Computed values

Crystal; Space group; Case; Method; E_form [eV]
Sc2GaAl3N6; P3m1; neutral N vacancy (site 6 of 6), 48-atom cell, from the pure elements; PBEsol; 3.9